First-principles data

niobium diselenide, 2D sheet, fixed MoSe$_2$ cell / PBE / mean density of states in a window of roughly ±0.2 eV centred on E$_F$ 0.954 states/eV per atom